DFT results

[r2SCAN] Ti diffusion along the (10-12)[1-210] symmetric tilt grain boundary in hcp Ru (remark: this method missed its lab check): segregation energy from its most stable site in bulk Ru (negative if bound) = -0.38 eV